Simulation summary

When the reaction Si-OH + HBr → Si-Br + H2O of one molecule with one Si-OH bond in OH-containing amorphous SiO₂ (OH/Si molar ratio 1/6, cell composition Si₃₆O₇₅H₆) (scission of one typical 1.61 Å bond, first shell of attacked Si: 4 O, of departing O: 1 H + 1 Si, O-centered angle involving this bond 121°) is calculated with rev-vdW-DF2 on r2SCAN+rVV10 geometries (remark: not checked against measurements; the glass is a bond-switching model; includes a lasting rearrangement of the glass), the energy of the pre-reaction complex relative to the gas-phase molecule and the bare glass is -0.39 eV.